L10 RhV, [110]–[001] shear strain: +3.38% | HISS | DOS within ~0.2 eV of E_F: 0.724 states/eV per atom | average v_F: 6.369 10⁵ m/s | E(ε) − E(0): 4.103 meV per atom | shearing stress: 3.279 GPa
CaInSn in P63/mmc, no. 194, pressure: 1 GPa | DFT (PBEsol) | DOS within ~0.2 eV of E_F: 0.339 states/eV per atom
Rh2TaV5 in P-4m2, no. 115, -1% equibiaxial strain in (001) | BEEF-vdW (remark: doubtful: the average over energy may be far from the value at the Fermi level itself, and can even change the other way) | DOS within ~0.2 eV of E_F: 0.874 states/eV per atom
CGaTi2 in R3m, no. 160, -1% uniaxial deformation along [1-100] | r2SCAN+SOC | DOS within ~0.2 eV of E_F: 0.294 states/eV per atom | average v_F: 4.725 10⁵ m/s
KHg4Bi3 in P4/mmm, -4.5% biaxial strain in the (001) plane | r2SCAN meta-GGA (remark: doubtful) | DOS within ~0.2 eV of E_F: 0.442 states/eV per atom
Hf2MnS4 in C2/m, no. 12 | mTASK | DOS within ~0.2 eV of E_F: 0.284 states/eV per atom | spin polarization ratio near the Fermi energy: -2.71 % | maximum local spin moment: 4.386 μB
Hf3SSe2Te3 in P3m1, no. 156 | HSE06 hybrid DFT | DOS within ~0.2 eV of E_F: 0.119 states/eV per atom
HfZr2STe5 in Cm, -1% biaxial strain in the (001) plane | rev-vdW-DF2 | DOS within ~0.2 eV of E_F: 0.262 states/eV per atom | E(ε) − E(0): 1.048 meV per atom | average of the two in-plane principal stresses (tension taken as positive): -0.546 GPa
HgIrS4 in P2/m, no. 10 | vdW-DF-cx | DOS within ~0.2 eV of E_F: 0.452 states/eV per atom
UCoGa5 in P4/mmm, +0.5% biaxial strain in the (001) plane | DFT-LDA | DOS within ~0.2 eV of E_F: 0.615 states/eV per atom | E(ε) − E(0): 0.561 meV per atom | average of the two in-plane principal stresses (tension taken as positive): 1.181 GPa
Ni2Pt5 in I4/mmm, no. 139, +1% uniaxial deformation along [110] | HSE06 hybrid DFT (remark: doubtful: the cells may be in different spin or electronic states, so their differences needn't come from the stated change) | DOS within ~0.2 eV of E_F: 0.545 states/eV per atom | spin polarization ratio near the Fermi energy: -46.10 % | maximum local spin moment: 1.089 μB | E(ε) − E(0): -3.077 meV per atom | σ (uniaxial, tension positive): -0.536 GPa
HfNi2Zn in P4/mmm, no. 123 | rVV10 | DOS within ~0.2 eV of E_F: 0.656 states/eV per atom | average v_F: 4.002 10⁵ m/s | G_Hill: 49.03 GPa | VRH-averaged elastic modulus E: 131.6 GPa | C11: 177.5 GPa | C12: 118.4 GPa
BiCo3 in I4/mmm, no. 139 | WC | DOS within ~0.2 eV of E_F: 1.527 states/eV per atom | average v_F: 1.869 10⁵ m/s | spin polarization ratio near the Fermi energy: -51.77 % | maximum local spin moment: 1.387 μB
Fe2MnNi5 in Pmmm | DFT-LDA | DOS within ~0.2 eV of E_F: 1.086 states/eV per atom | spin polarization ratio near the Fermi energy: -11.49 % | maximum local spin moment: 2.542 μB
C3La2Mo2 in C2/m, no. 12 | r2SCAN meta-GGA | DOS within ~0.2 eV of E_F: 0.341 states/eV per atom
AsAuSr in P-6m2, no. 187 | DFT (PBEsol) | DOS within ~0.2 eV of E_F: 0.163 states/eV per atom
CGe4Si4Sn in I-4m2, no. 119 | BEEF-vdW | DOS within ~0.2 eV of E_F: 0.156 states/eV per atom
Ru3Si3WZr2 in Amm2, no. 38, +3% equibiaxial strain in (001) | SG4 | DOS within ~0.2 eV of E_F: 0.621 states/eV per atom | E(ε) − E(0): 28.23 meV per atom | average of the two in-plane principal stresses (tension taken as positive): 9.505 GPa
Al4CuPt5 in P4/mmm, no. 123 | PBEsol+SOC | DOS within ~0.2 eV of E_F: 0.286 states/eV per atom
MoP2 in Cmc21, no. 36 | optB88-vdW | DOS within ~0.2 eV of E_F: 0.173 states/eV per atom
Mn2Ta5 in I4/mmm, no. 139 | r2SCAN meta-GGA | DOS within ~0.2 eV of E_F: 0.973 states/eV per atom | spin polarization ratio near the Fermi energy: -11.33 % | maximum local spin moment: 3.426 μB
Co3GeMn2 in P-3m1, no. 164 | WC | DOS within ~0.2 eV of E_F: 0.344 states/eV per atom | spin polarization ratio near the Fermi energy: 99.72 % | maximum local spin moment: 2.858 μB
Hf2InP in P63/mmc, no. 194, -0.75% equibiaxial strain in (0001) | DFT (PBEsol) | DOS within ~0.2 eV of E_F: 0.283 states/eV per atom | E(ε) − E(0): 1.236 meV per atom | average of the two in-plane principal stresses (tension taken as positive): -1.250 GPa
KSe2Sm in R-3m, no. 166 | DFT (PBEsol) | DOS within ~0.2 eV of E_F: 2.280 states/eV per atom | average v_F: 0.515 10⁵ m/s | spin polarization ratio near the Fermi energy: 99.98 % | maximum local spin moment: 5.206 μB